DFT results

Q: What does DFT-r2SCAN give for BaCaGe [#62]?
A: The magnetization M is 0.00 Bohr magnetons per atom.

Task: estimate the DFT-HSE06 result for Ca2MnF6 [P-3m1].
Answer: magnetization M 0.00 Bohr magnetons per atom